Computed values

We ran r2SCAN meta-GGA on the (0001) surface plane of CaNi$_3$ (R-3m) (Ni-terminated, with Ca beneath and, on the other side, Ca-terminated, with 3 Ni beneath) and found that its mean surface energy is 1.26 J/m² and its mean tensile surface stress averaged over directions is 2.4 N/m.

When the (01-12) surface plane of tetrapotassium cadmium hexachloride (K$_4$CdCl$_6$) (R-3c) (terminated by half a plane of K, with Cl beneath) is calculated with r²SCAN+rVV10, the mean surface energy is 0.35 J/m² and the mean tensile surface stress averaged over directions is 0.2 N/m.